{"formula": "cubic trinickel silicide", "sg": "Pm3̄m, #221", "case": "V dissolved, Δμ_i ≤ 0 and vacancy E_f ≥ 0 as the only bounds on the rich limits, no limits from other compounds", "xc": "RPBE on r2SCAN geometries", "remark": "the same calculation in r2SCAN missed its lab check; this route is in doubt", "Ni-rich equilibrium activation enthalpy of diffusion via V_Ni, with its most stable site as the zero of energy [eV]": 3.54, "equilibrium activation energy Q for diffusion via Ni vacancies in the Si-rich limit, measured from its lowest-energy site [eV]": 1.65}
{"formula": "Ni2Al3", "sg": "P-3m1", "case": "dissolved Rh, rich limits set by the pure elements or spontaneous vacancies, ignoring other compounds", "xc": "RPBE on r2SCAN geometries", "remark": "the same calculation in r2SCAN missed its lab check", "Ni-rich equilibrium activation enthalpy of diffusion via V_Ni, with its most stable site as the zero of energy [eV]": 4.39, "equilibrium activation energy Q for diffusion via Ni vacancies in the Al-rich limit, measured from its lowest-energy site [eV]": 2.90}
{"formula": "orthorhombic dinickel silicide", "sg": "Pnma, #62", "case": "Co dissolved, Δμ_i ≤ 0 and vacancy E_f ≥ 0 as the only bounds on the rich limits, no limits from other compounds", "xc": "RPBE on r2SCAN geometries", "remark": "the same calculation in r2SCAN missed its lab check", "Ni-rich equilibrium activation enthalpy of diffusion via V_Ni, with its most stable site as the zero of energy [eV]": 2.30, "equilibrium activation energy Q for diffusion via Ni vacancies in the Si-rich limit, measured from its lowest-energy site [eV]": 1.52}